Compound & Symmetry & Case & Theory & Remark & Result \\
\hline
(1 0 0) tetragonal CaRuNiSi$_{2}$ surface & I$\bar{4}$m2, tetragonal & 5.9 Å thin film & BEEF-vdW & - & DOS within ~0.2 eV of E$_{F}$ 0.642 states/eV per atom \\
Ti10Sn7 & P-31m & (10-10) surface, 14.1 Å film & GGA-PBEsol & - & DOS within ~0.2 eV of E$_{F}$ 1.093 states/eV per atom \\
(3 1 1) L12 Fe$_{3}$Pt surface & - & 5.5 Å thin film & r²SCAN & - & DOS within ~0.2 eV of E$_{F}$ 0.672 states/eV per atom; spin polarization around the Fermi energy -53.28 %; maximum site-projected spin moment 3.305 μ_B \\
(1 1 0) tetragonal Fe$_{2}$CoPt$_{2}$Ni surface & P4mm, tetragonal & 7.5 Å thin film & r²SCAN & - & DOS within ~0.2 eV of E$_{F}$ 0.824 states/eV per atom; maximum site-projected spin moment 3.427 μ_B \\
Sr2CaAu2 & P4/mbm & (101) surface, 11.8 Å film & HSE06 & - & DOS within ~0.2 eV of E$_{F}$ 0.551 states/eV per atom \\
trigonal PtPdTe$_{3}$S & P3m1, trigonal & freestanding sheet, layer count 1 & HISS+SOC & doubtful: the average over energy may be far from the value at the Fermi level itself, and can even change the other way & DOS within ~0.2 eV of E$_{F}$ 0.414 states/eV per atom \\
(0 1 0) orthorhombic BaGa$_{2}$Ge$_{2}$ surface & Cmcm, orthorhombic & 10.7 Å thin film & optB88-vdW & - & DOS within ~0.2 eV of E$_{F}$ 0.355 states/eV per atom \\
Ti3Au5 & P4/mmm & (110) surface, 9.6 Å film & r²SCAN & doubtful & DOS within ~0.2 eV of E$_{F}$ 0.600 states/eV per atom; spin polarization around the Fermi energy 5.29 %; maximum site-projected spin moment 1.345 μ_B \\